{"formula": "BiSbTe3", "case": "point defect Bi_{Sb}[0] in a sheet, 20-atom supercell", "xc": "HSE06@PBE", "CBM depth below vacuum [eV]": 4.06}
{"formula": "rutile-type zirconium dioxide(100) surface", "sg": "P42/mnm", "case": "12.3-Å-thick slab", "xc": "DFT-PBE", "CBM depth below vacuum [eV]": 3.84, "lab value": "ZrO2 (phase not stated): electron affinity 2.07 eV"}
{"formula": "InGaNAs(11-20) surface", "sg": "R3m", "case": "7.6-Å-thick slab", "xc": "DFT-PBE", "CBM depth below vacuum [eV]": 4.53}
{"formula": "PbSn3O4", "case": "Cu substituting for Pb in a sheet, 1 in 4", "xc": "DFT-PBEsol", "remark": "doubtful", "CBM depth below vacuum [eV]": 3.79}
{"formula": "Ag3PS4 (silver tetrathiophosphate)", "sg": "Pmn21", "case": "(100)-oriented surface, 15.1-Å-thick slab", "xc": "PBE+D3(BJ)", "CBM depth below vacuum [eV]": 3.96}
{"formula": "AlSb (aluminum antimonide)", "case": "(110)-cut slab, roughly 9 Å in thickness, outermost Sb sites occupied by As", "xc": "HSE06@PBE", "CBM depth below vacuum [eV]": 3.89}
{"formula": "anti-K2NiF4-type Sr4Sb2O(100) surface", "case": "4.9-Å-thick slab", "xc": "PBE+D4", "CBM depth below vacuum [eV]": 2.13}
{"formula": "MgSn2O3", "sg": "P21/m", "case": "(010) surface, 6.0 Å film", "xc": "PBE0@PBE", "CBM depth below vacuum [eV]": 2.48}
{"formula": "Bi3Sb3Se4Te5", "sg": "Cm", "case": "two-dimensional (2D) nanosheet, 2L", "xc": "r2SCAN+D3(BJ)-ATM", "remark": "doubtful", "CBM depth below vacuum [eV]": 4.41}
{"formula": "GaAlAsSb(11-20) surface", "sg": "P3m1", "case": "8.4-Å-thick slab", "xc": "PBE+D3(BJ)", "CBM depth below vacuum [eV]": 3.71}
{"formula": "baddeleyite-type hafnia(010) surface", "case": "7.8-Å-thick slab", "xc": "PBE0@PBE", "CBM depth below vacuum [eV]": 1.26, "lab value": "HfO2 (phase not stated): electron affinity 2.7 eV"}
{"formula": "chalcopyrite AGSe(110) surface", "sg": "I-42d", "case": "8.4-Å-thick slab", "xc": "DFT-PBEsol", "CBM depth below vacuum [eV]": 4.27}